| crystal | system | functional | remark | activation energy Ea (reference: reactants adsorbed separately) [eV] |
|---|---|---|---|---|
| reaction Ir(MeCp)(chd)* + O* → Ir(cyclo[C(CH2)CHCHCHCH])(chd)* + OH* on Ir(100) | chd: 1,3-cyclohexadiene | rev-vdW-DF2 | this method missed its lab check; an adsorbate's ring lies on the surface, and has nearly left its metal | 0.93 |